Computed values

We ran DFT (LDA) on a sheet of Sn3PtS2Se6 and found that its mixing energy relative to isostructural Pt₂SSe₃ and Sn₂SSe₃ sheets is -23.39 meV atom⁻¹.